{"formula": "tetragonal ZrAg2", "sg": "I4/mmm, #139", "case": "Ti_{Zr}, 1 out of 9", "xc": "GGA-PBEsol", "energy of substitution [eV]": 0.4}
{"formula": "tetragonal yttrium orthoniobate", "sg": "I4_1/a, #88", "case": "Sb_{Y}, 1 out of 8", "xc": "LDA", "remark": "doubtful: it includes the strain energy of another functional's geometry", "energy of substitution [eV]": 7.2}
{"formula": "monoclinic ZrNbSn2S8", "sg": "Pm, #6", "case": "Al_{Sn} (site 2 of 2), 1 out of 8", "xc": "PET-OMAD-S (machine-learned potential)", "remark": "doubtful: it includes the strain energy of another functional's geometry", "energy of substitution [eV]": -1.1}
{"formula": "Mg2Ga", "sg": "P-62m", "case": "Al substituting for Mg (next to 6 Ga and 6 Mg), 1 in 24", "xc": "GGA-PBEsol", "energy of substitution [eV]": 0.2}
{"formula": "HfSnS4", "sg": "Imma", "case": "Bi substituting for Hf, 1 in 4", "xc": "MS2", "remark": "doubtful: it includes the strain energy of another functional's geometry", "energy of substitution [eV]": 4.6}
{"formula": "orthorhombic SnAl4O7", "sg": "Pmn2_1, #31", "case": "Se_{O} (site 4 of 4), 1 out of 28", "xc": "AM05", "remark": "doubtful: it includes the strain energy of another functional's geometry", "energy of substitution [eV]": 4.6}
{"formula": "rock-salt hafnium(III) nitride", "case": "Au_{Hf}, 1 out of 27", "xc": "optPBE-vdW", "energy of substitution [eV]": 5.9}
{"formula": "tetragonal Ba8Bi5Te", "sg": "I-4, #82", "case": "Sb_{Bi} (site 2 of 2), 1 out of 10", "xc": "r2SCAN+rVV10", "remark": "doubtful: it includes the strain energy of another functional's geometry", "energy of substitution [eV]": -0.3}
{"formula": "cubic SrCu3O4", "sg": "Pm-3n, #223", "case": "Sb_{Cu}, 1 out of 12", "xc": "r2SCAN+SOC", "energy of substitution [eV]": -0.3}
{"formula": "InGa7P8", "sg": "Amm2", "case": "Se substituting for P (site 3 of 4), 1 in 16", "xc": "GGA-PBEsol", "energy of substitution [eV]": 0.7}
{"formula": "B2 PdAl", "sg": "Pm-3m", "case": "W substituting for Pd, 1 in 16", "xc": "rev-vdW-DF2", "remark": "doubtful: it includes the strain energy of another functional's geometry", "energy of substitution [eV]": 2.3}
{"formula": "Sr2RuZnO6", "sg": "C2/m", "case": "K substituting for Sr, 1 in 8", "xc": "r²SCAN", "remark": "doubtful: two programs disagree under PBEsol", "energy of substitution [eV]": 4.3}